DFT results

We ran r2SCAN+rVV10 on the reaction Ru(tmm)(CO)3 → Ru(tmm)(CO)2* + CO* (Ru(tmm)(CO)3 = tricarbonyl(trimethylenemethane)ruthenium) at a full inhibitor layer of (tert-butyl)(dimethylamino)dimethylsilane (bound by SiMe2(tBu)(NMe2) → SiC8H20N* + ½ H2; 1.9 per nm²) on clean (0001) surface of ruthenium (1.57 nm² of surface per supercell) (remark: not checked against measurements; the inhibitors move aside, over an unknown barrier; the top may be a constrained point on the way into the layer) and found that its transition-state energy relative to the separated reactants is 0.80 eV and its change in transition-state energy due to the inhibitor (inhibited − uninhibited, most favorable site on each) is 4.73 eV.
We ran transition-state theory on optB88-vdW//r2SCAN+rVV10 on the reaction Ru(tmm)(CO)3 → Ru(tmm)(CO)2* + CO* (Ru(tmm)(CO)3 = tricarbonyl(trimethylenemethane)ruthenium) at a full inhibitor layer of methanesulfonic acid (bound by MeSO3H → CH3SO3* + ½ H2; 5.6 per nm²), less one molecule per cell, on clean (100) surface of TiN (A = 1.78 nm², P = 10 Pa) (remark: not checked against measurements; its electronic state is in doubt; the product can fall back, so it assumes a further step that takes 1 s; with estimated vibrations) and found that its log10 of net reaction events per site per second at 150 °C, disregarding competing reactions is -13.6, its log10 of net reaction events per site per second at 250 °C, disregarding competing reactions is -13.6 and its log10 of net reaction events per site per second at 350 °C, disregarding competing reactions is -13.6.
When the reaction Ru(EtCp)2 → Ru(EtCp)* + EtCp* (Ru(EtCp)2 = bis(ethylcyclopentadienyl)ruthenium) on OH-covered m-HfO₂(1̄11) (terminal hydroxyls: 2.3 nm⁻², bridging hydroxyls: 2.3 nm⁻²) (1.31 nm² of surface per supercell) is calculated with optB88-vdW//r2SCAN+rVV10 (remark: r2SCAN+rVV10 missed its lab check on barriers), the activation energy from the adsorbed state is 2.54 eV and the transition-state energy relative to the separated reactants is 1.38 eV.
We ran r2SCAN+rVV10 on tetrakis(dimethylamido)hafnium adsorbed on a full inhibitor layer of 1,3-diisopropylimidazol-2-ylidene (bound by IiPr → IiPr*; 1.3 per nm²) on clean (111) surface of copper (1.48 nm² of surface per supercell) and found that its nearest-neighbor distance from the molecule's H to surface Cu is 2.82 angstrom, its elevation of the precursor's Hf above the highest non-hydrogen atom of the undisturbed layer is 1.1 angstrom and its sum of the Bader net atomic charges over the adsorbed molecule is -0.05 e.